LaO8Ta2Y [P2, no. 3], uniaxial [010] strain of +1%; PBE; longest distance from La to its first shell of neighbours 2.714 Å
LaO9Ta3 [C2/m, no. 12], uniaxial [001] strain of +0.8%; PBEsol; longest distance from La to its first shell of neighbours 2.804 Å; mean transverse strain -0.296 %
lanthanum dititanate (La2Ti2O7) [Cmc21, no. 36], (001) in-plane biaxial strain of -2.25%; PBE; longest distance from La to its first shell of neighbours 2.734 Å; strain normal to the (001) plane 3.568 %
LaLiP2Pb [Pmmm, no. 47]; PBE; longest distance from La to its first shell of neighbours 3.133 Å
LaSi2Ti [Pmn21, no. 31], (001) in-plane biaxial strain of +0.5%; PBE; longest distance from La to its first shell of neighbours 3.202 Å; strain normal to the (001) plane -0.322 %
orthorhombic LaBCO; r²SCAN; longest distance from La to its first shell of neighbours 2.516 Å
InLa2Ru6Si3 [Pmm2, no. 25], uniaxial [001] strain of +3%; PBEsol (remark: doubtful); longest distance from La to its first shell of neighbours 3.998 Å
Bi4LaPt4Y3 [Cm, no. 8], (001) in-plane biaxial strain of +1.2%; PBEsol; longest distance from La to its first shell of neighbours 2.985 Å; strain normal to the (001) plane -1.037 %
LaO8ScTa2 [Cm, no. 8], (001) in-plane biaxial strain of +1%; PBEsol; longest distance from La to its first shell of neighbours 2.668 Å; strain normal to the (001) plane -0.569 %
orthorhombic lanthanum orthotantalate; r²SCAN; longest distance from La to its first shell of neighbours 2.934 Å
Al2LaLuO6 [Imm2, no. 44], (100) in-plane biaxial strain of -1%; PBEsol; longest distance from La to its first shell of neighbours 2.478 Å; strain normal to the (100) plane 0.593 %
LaMnSi2 [Cmcm], -3% biaxial strain in the (100) plane; PBEsol; longest distance from La to its first shell of neighbours 3.319 Å; strain normal to the (100) plane 2.712 %